| compound | symmetry | case | theory | result | lab value |
|---|---|---|---|---|---|
| Ga5AlP5As | Cm | at 0.5 GPa | LDA | lattice constant a 12.93 Å; lattice constant b 3.823 Å; lattice constant c 10.88 Å; density 4.158 g/cm³; mean distance to the nearest neighbour 2.293 Å; shortest distance from As to its first shell of neighbours 2.317 Å | - |
| Ge2As2Te5 | #164 | -0.75% uniaxial strain along [11-20] | rev-vdW-DF2 | lattice constant a 4.146 Å; lattice constant c 16.73 Å; density 6.247 g/cm³; mean distance to the nearest neighbour 2.910 Å; shortest distance from As to its first shell of neighbours 2.851 Å; longest distance from As to its first shell of neighbours 3.027 Å | unstrained Ge2As2Te5 (trigonal, P-3m1): a = 4.084, c = 17.01 Å, density = 6.3 g/cm³ (X-ray density) |
| V3Sb2Se3 | P-62m | - | PBEsol | lattice constant a 7.171 Å; lattice constant c 3.495 Å; density 6.756 g/cm³; mean distance to the nearest neighbour 2.555 Å; shortest distance from Se to its first shell of neighbours 2.466 Å; longest distance from Se to its first shell of neighbours 2.488 Å | - |
| CuZn3Sn2 | #25 | +1.5% biaxial strain in the (100) plane | PBEsol | lattice constant a 2.880 Å; lattice constant b 6.349 Å; lattice constant c 6.250 Å; density 7.225 g/cm³; mean distance to the nearest neighbour 2.597 Å; shortest distance from Cu to its first shell of neighbours 2.445 Å | - |